Computed values

| crystal | space group | case | functional | remark | result | lab value |
|---|---|---|---|---|---|---|
| tetragonal ordered W0.5Mo0.5O3 | #123 | - | GGA-PBEsol | - | near-Fermi-level density of states (DOS, window half-width ≈ 0.2 eV) 0.188 states/eV per atom; shear modulus (VRH average) 124.4 GPa; VRH-averaged elastic modulus E 317.4 GPa; elastic constant C11 615.2 GPa; elastic constant C12 47.01 GPa; elastic constant C13 47.11 GPa | - |
| orthorhombic Al2InBP4 | #44 | - | DFT-LDA | doubtful: the average over energy may be far from the value at the Fermi level itself, and can even change the other way | near-Fermi-level density of states (DOS, window half-width ≈ 0.2 eV) 0.378 states/eV per atom | - |
| tetragonal YTeSe2O | #129 | - | r²SCAN | - | near-Fermi-level density of states (DOS, window half-width ≈ 0.2 eV) 0.138 states/eV per atom | - |
| monoclinic In4Ag5Ni | #12 | - | GGA-PBEsol | - | near-Fermi-level density of states (DOS, window half-width ≈ 0.2 eV) 0.429 states/eV per atom | - |
| orthorhombic NiCoCr4B4 | #47 | (100) in-plane biaxial strain of -1% | OFR2 | - | near-Fermi-level density of states (DOS, window half-width ≈ 0.2 eV) 0.673 states/eV per atom | - |
| Na2Zn7Al | P-4m2 | - | GGA-PBEsol | - | near-Fermi-level density of states (DOS, window half-width ≈ 0.2 eV) 0.441 states/eV per atom | - |
| NiAs-type CrS | - | at the lattice parameters of NbS | MVS | - | near-Fermi-level density of states (DOS, window half-width ≈ 0.2 eV) 0.461 states/eV per atom; average vF 3.046 10⁵ m/s; spin polarisation near the Fermi level 52.45 %; largest single-site spin moment (m_max) 3.778 μB | unstrained CrS (C2/c): ordered moment = 3.4 μB (for Cr, 77 K) |
| tetragonal SnNb7 | #139 | - | DFT-LDA | - | near-Fermi-level density of states (DOS, window half-width ≈ 0.2 eV) 1.213 states/eV per atom | - |
| cubic InCuPdZr | #216 | - | r²SCAN | - | near-Fermi-level density of states (DOS, window half-width ≈ 0.2 eV) 0.363 states/eV per atom; average vF 5.047 10⁵ m/s | - |
| tetragonal Co2YB2 | #139 | - | HSE12s | - | near-Fermi-level density of states (DOS, window half-width ≈ 0.2 eV) 0.247 states/eV per atom | - |
| IrCuC4 | Cmmm | on the lattice of IrCuO4 | r²SCAN+rVV10 | - | near-Fermi-level density of states (DOS, window half-width ≈ 0.2 eV) 0.366 states/eV per atom | - |
| rhombohedral Ga2NiCo4Ru | #166 | - | r²SCAN | - | near-Fermi-level density of states (DOS, window half-width ≈ 0.2 eV) 0.263 states/eV per atom; spin polarisation near the Fermi level 43.70 %; largest single-site spin moment (m_max) 1.607 μB | - |